[PBEsol+D3(BJ)] Bi2SSeTe (space group R3m), sheet, 2 layers (remark: doubtful): electron affinity = 4.5 eV
[PBE] rhombohedral ZnGaInO4 (space group R3m, #160), V_Zn[0], 28-atom supercell, elemental reference states (remark: doubtful: it includes the strain energy of another functional's geometry): formation energy = 5.8 eV
[PBEsol] Cu2O (space group Pn-3m), (111) surface, 4.9 Å film: electron affinity = 4.4 eV; vs lab value: Cu2O (cuprite, Pn-3m): electron affinity 3.1 eV (300 K, approximate)
[HSE06@PBE] cubic BP, (110) surface plane, 8.0 Å thin film: ionization energy = 6.1 eV
[r²SCAN] monoclinic SiGe (space group C2/c, #15): density of states within about 0.4 eV of the Fermi level = 0.123 states/eV per atom
[SevenNet-l3i5+D3(BJ) (machine-learned potential)] monoclinic ZnMg2O3 (space group P21/m, #11): formation energy = -2.3 eV/atom
[PBEsol] L12 Au3Pt, (111) surface plane, 9.3 Å thin film: mean distance to the nearest neighbour = 2.818 Å, distance between the film's outermost nuclei = 7.063 Å, shortest distance between two atoms = 2.795 Å
[PBE+D3(BJ)] monoclinic SnZrSe4 (space group P2/m, #10), Sb_Sn, biaxial ε∥ = -3% in (100) (parent hex. {0001}), 1/4 substitution: density of states within about 0.4 eV of the Fermi level = 0.225 states/eV per atom
[PBE] trigonal Al5InAs6 (space group P-3m1, #164), Pb_Al (site 2 of 3), 5% Pb substitution: density of states within about 0.4 eV of the Fermi level = 0.317 states/eV per atom
[PBE+D3(BJ)] trigonal TiAsCl (space group P3m1, #156), Li_i[0], referenced to the elemental phases, 27 atoms per supercell, biaxial ε∥ = +1% in (0001): formation energy = -1.3 eV
[PBE] orthorhombic W2Si3Ge (space group Amm2, #38), (010) surface plane, 6.9 Å thin film: work function = 4.3 eV
[HSE06@PBE] Bi2O2S (space group I4/mmm): calculated smallest direct gap = 2.305 eV
[PET-OMAD-S (machine-learned potential)] monoclinic AlGaIn4P6 (space group Pm, #6), C_P (next to 2 Ga and 2 In), on 1 of 12 sublattice sites: substitution energy = 3.1 eV
[PBEsol] HT-clinoenstatite MgSiO3, (001) surface plane, 7.4 Å thin film: ionization energy = 5.9 eV
[PBEsol] orthorhombic NiCoSi2 (space group Pmn21, #31): lattice constant a = 3.134 Å, lattice constant b = 5.169 Å, lattice constant c = 5.725 Å, density = 6.224 g/cm³, mean distance to the nearest neighbour = 2.255 Å, shortest distance between two atoms = 2.242 Å
[PW91] monoclinic Pb5Se3Te2 (space group C2/m, #12), (100) surface plane, 6.5 Å thin film: electron affinity = 4.3 eV